* C3 Sn2 Zr5 (P-1), neutral zirconium vacancy (V_Zr) (site 2 of 3), 30-atom host supercell, chemical potentials taken from the elemental phases: MACE-MPA-0 (machine-learned potential) formation energy E_f 4.05 eV
* C3 Mo1 Si1 Ti1 (P3m1), neutral antisite molybdenum on the titanium sublattice (Mo_Ti) (site 1 of 2), 48-atom host supercell, chemical potentials taken from the elemental phases: r²SCAN formation energy E_f 2.29 eV
* Fe1 P4 Ru1 (P2/m), neutral antisite ruthenium on the iron sublattice (Ru_Fe), 24-atom host supercell, chemical potentials taken from the elemental phases: PBEsol formation energy E_f 0.04 eV
* TiCoPtAl (I-4m2), neutral Pt vacancy, 32-atom cell, from the pure elements: LAK (remark: doubtful: it includes the strain energy of another functional's geometry) formation energy E_f 2.86 eV
* Hf1 O8 Si1 Sn2 (I-4m2), neutral tin vacancy (V_Sn) (8-fold site), 48-atom host supercell, chemical potentials taken from the elemental phases: MACE-MPA-0 (machine-learned potential) formation energy E_f 10.00 eV
* Cu1 In1 Mn2 Se4 (I-42m), neutral antisite copper on the selenium sublattice (Cu_Se), 32-atom host supercell, chemical potentials taken from the elemental phases: optPBE-vdW (remark: doubtful: it includes the strain energy of another functional's geometry) formation energy E_f 2.31 eV
* Al3 Ca3 O14 Si2 Ta1 (P321), neutral calcium vacancy (V_Ca), 46-atom host supercell, chemical potentials taken from the elemental phases: r²SCAN formation energy E_f 11.26 eV
* Ni9 W4 (R-3m), neutral nickel vacancy (V_Ni) (6-fold site), 52-atom simulation cell, Ni-rich chemical potentials: r2SCAN+rVV10 formation energy E_f 1.58 eV
* La2Pt3Zn2 (P21/m), neutral La interstitial, 28-atom cell, from the pure elements: PBEsol formation energy E_f 2.70 eV
* RhPd7 (Fm-3m), neutral B interstitial, 32-atom cell, Rh-rich: AM05 (remark: doubtful: it includes the strain energy of another functional's geometry) formation energy E_f -1.29 eV
* C1 N3 Nb8 (P-3m1), neutral carbon vacancy (V_C), 48-atom host supercell, chemical potentials taken from the elemental phases: optPBE-vdW (remark: doubtful: it includes the strain energy of another functional's geometry) formation energy E_f 2.88 eV
* vanadium oxyphosphate, neutral vanadium vacancy (Vac_V) in a sheet, 28-atom host supercell, chemical potentials taken from the elemental phases: r2SCAN+D3(BJ) formation energy E_f 13.23 eV
* Cd2 F5 K1 (Immm), neutral fluorine vacancy (V_F) (3-fold site), 32-atom host supercell, chemical potentials taken from the elemental phases: PBEsol formation energy E_f 4.42 eV
* MoCo2Al (Fm-3m), neutral Co-on-Mo antisite, 32-atom cell, from the pure elements: HSE06 (remark: doubtful: it includes the strain energy of another functional's geometry) formation energy E_f -0.41 eV
* Hf3 In3 Zr1 (P6₃/m), neutral native zirconium interstitial (Zrᵢ), 28-atom host supercell, chemical potentials taken from the elemental phases: r2SCAN+SOC (remark: doubtful: it includes the strain energy of another functional's geometry) formation energy E_f 4.00 eV
* ordered PtS₀.₅Se₀.₅ (P-4m2), neutral sulfur vacancy (V_S), 32-atom host supercell, chemical potentials taken from the elemental phases: PBEsol formation energy E_f 3.79 eV